When the SiH3Cl* → SiH2Cl* + H* step on a CoSi(100) slab with Co/Si termination and 2.6 acac per nm² already adsorbed (1.56 nm² cell, acac: acetylacetonate) is calculated with harmonic transition-state theory on rev-vdW-DF2 (remark: this method missed its lab check on clean surfaces' barriers; the barrier may be too high, as the path starts above the reactants' lowest state), the decadic logarithm of the forward rate coefficient in s⁻¹ at 200 °C is 9.2, the decadic logarithm of the forward rate coefficient in s⁻¹ at 300 °C is 9.9, the decadic logarithm of the forward rate coefficient in s⁻¹ at 400 °C is 10.5, the log10 of the reverse rate constant in s⁻¹ at 300 °C, per site at unit coverages is 6.4 and the log10 of the reactive sticking coefficient at 300 °C, neglecting site blocking by the layer is -2.7.
When the first transition state in the aqueous cleavage of the Si-N bond of Si(OSiH3)(NH2)2-NHSiH3 (a cluster model of silicon oxynitride) by OH⁻ with N(CH3)4⁺ (3 further explicit waters, etchant at 1 mol/L, its parts already together, associative path; at this point: Si-O forms) is calculated with ωB97M-V/SMD//B3LYP-D4, the Si–N(leaving group) Wiberg bond index is 0.75, the q_IAO(central Si) is 1.77 e, the partial charge on the leaving nitrogen from intrinsic atomic orbital analysis is -1.19 e and the Si-O Wiberg bond order (forming bond) is 0.11.
When the Zn_{Al}-Zr_{Al} associate in w-aluminum nitride (charge +1, spin 1/2, about Cs symmetry, nucleus: N with 4 Al at 1.89 Å, 2.92 Å from the atom with the most spin, mean of 2 alike) is calculated with HSE06, the a_iso(¹⁴N) is 2.63 MHz, the dipolar hyperfine coupling T of ¹⁴N (A∥ = A_iso + 2T) is 2.60 MHz, the C_Q(¹⁴N) is 0.29 MHz, the asymmetry parameter of the electric-field-gradient (EFG) tensor is 0.22, the atomic spin population (Voronoi partitioning) is 0.046 electrons and the l = 0 projected spin population in the atom's PAW sphere is 0.002 electrons.
When an O atom (bonded to 4 Ga at 1.96 to 2.19 Å) in amorphous oxide of In and Ga in the atomic ratio 1:5 (pristine, quenched model 3) is calculated with r2SCAN with semicore states (remark: such values missed their lab check; a learned potential made the glass), the ¹⁷O NMR quadrupolar coupling parameter C_Q is -2.07 MHz.
When an individual Mn atom on an uncovered RuAl(110) substrate (without surface reaction) is calculated with r2SCAN+rVV10 (remark: this method missed its lab check; the program warned about an electronic state; the slab's magnetism may be an artefact), the energy required to remove the adatom from the surface to vacuum as a free atom is 3.49 eV.
When oxygen interstitial (O_i) in amorphous In-Zn oxide with In:Zn = 1:1 (at a site where it rests at charge 0 as a peroxide ion, with O bonded to Zn at 1.99 Å, In at 2.13 Å, Zn at 2.46 Å, and O bonded to Zn at 1.94 Å, In at 2.42 Å, Fermi level at the conduction band minimum, against ½O2) is calculated with r2SCAN (remark: a learned potential made the glass; not checked against measurements, and a related check on crystals missed; one site in one model), the E_form, charge state 0 is 0.66 eV.
We ran r2SCAN+rVV10 on non-polar orthorhombic (Pbcn) HfO2 with La on 6.25% of the cation sites and compensating vacancies on 1.56% of the O sites (clamped to the polar phase's (111) plane at +2% biaxial strain, in its own lowest orientation, one quasi-random Hf30La2O63 cell) (remark: not checked against measurements) and found that its calculated band gap (counting any defect levels) is 3.9 eV.
We ran BEEF-vdW on rescaled rev-vdW-DF2 geometries on outward F diffusion at Al-terminated θ-CuAl2(001) (7 F* per cell, areal density 9.6 nm⁻², weakest-binding F emerging from its minimum-energy site ≤ 2.15 Å deep to its minimum-energy surface site, other F* staying adsorbed) (remark: not checked against measurements; the layer reconstructs the surface, and other reconstructions may be lower; a whole plane shifted sideways, so it may depend on the slab's size; metastable, as a structure with a displaced host atom lies lower; the saddle leads to a state with a displaced host atom) and found that its overall barrier height excluding zero-point energy is 0.34 eV.